Simulation summary

[HSE06 ΔSCF] Al2O3/In0.5Ga0.5As(001) with the substrate ending in a cation plane, added Si atom (bonded to 1 O at 1.70 Å and 1 As at 2.50 Å with an angle of 103°; 0.2 Å into the In0.5Ga0.5As from the interface) at a Ga dangling bond (backed by two As and one O) with Si in place of the Ga (charge 0; 0.2 Å into the In0.5Ga0.5As from the interface) in a stack (remark: atoms' shifts narrowly missed their lab check; one small model of the interface; the alloy is an ordered stand-in): Si 2p BE referenced to the In0.5Ga0.5As VBM (calibrated to a single experimental peak) = 100.26 eV
[PBEsol ΔSCF on r²SCAN geometries] TaN(001)/a-Al2O3/TaN(001) (+4.8 O/nm²), added Si atom (bonded to 4 O at 1.62 to 1.72 Å; 2.9 Å into the amorphous Al2O3 from the electrode's outer plane) at Si on Al's site (2.9 Å into the amorphous Al2O3 from the electrode's outer plane) in a stack (remark: atoms' shifts narrowly missed their lab check; one small model of the interface; the stack has a lower, rebuilt form; the oxide's binding energies are probably too high): Fermi-level-referenced Si 2p binding energy (calibrated with one measured line) = 103.26 eV